{"formula": "Sc5NiSb3", "sg": "No. 193", "xc": "MACE-MPA-0 (machine-learned potential)", "remark": "without LO-TO splitting", "highest zone-center phonon frequency [cm-1]": 219}
{"formula": "ordered CrCl1.5I1.5", "sg": "No. 38", "xc": "rev-vdW-DF2", "net magnetic moment [μB/atom]": 0.8}
{"formula": "ScGe2SbSe5", "sg": "No. 156", "xc": "PET-OMat-S (machine-learned potential)", "remark": "doubtful: it includes the strain energy of another functional's geometry", "formation energy [eV/atom]": -0.6}
{"formula": "MgTiCo6C2", "sg": "No. 123", "case": "+1% axial strain in the [100] direction", "xc": "MACE-MPA-0 (machine-learned potential)", "energy relative to the unstrained cell [meV/atom]": 0.971, "uniaxial stress, positive in tension [GPa]": 2.946}